Simulation summary

We ran LAK with a full core hole on r²SCAN geometries on an O atom (neighbours Ga at 1.89 Å (which has 4 O), In at 2.25 Å (5 O), In at 2.29 Å (5 O), In at 2.36 Å (5 O); 2.66 Å from the defect) at an O vacancy (charge +2; the missing O was bonded to 1 In, 1 Ga and 1 Zn; nearest metals In at 2.2 Å, Zn at 2.7 Å, Ga at 2.8 Å, Zn at 3.0 Å and Zn at 3.2 Å) in amorphous InGaZnO4 of low density (5.24 g/cm³) (1 eV broadening, energy scale calibrated to ZnO's measured peak) (remark: such values missed their lab check; a learned potential made the glass) and found that its photon energy at which the O K-edge absorption cross section first reaches 0.25 Mb is 531.15 eV, its E_centroid (O K-edge XAS, 528–548 eV) is 538.38 eV, its O K-edge XAS peak position (1st of 4 peaks) is 532.1 eV, its E_peak (O K-edge XAS, 2nd of 4 peaks) is 536.1 eV, its O K-edge XAS peak energy E_peak (3rd of 4) is 539.7 eV and its oxygen K-edge absorption peak energy (4th of 4 peaks) is 543.2 eV.